First-principles data

Calculations on Nb2Ir2In in P4/mbm with HSE06 yield a calculated energy band gap of 0.0 eV.

With PBEsol+SOC, we obtain for GeS in R3m, no. 160 a calculated energy band gap of 0.2 eV. Experiment gives GeS (Pnma) a band gap of 1.8 eV (300 K).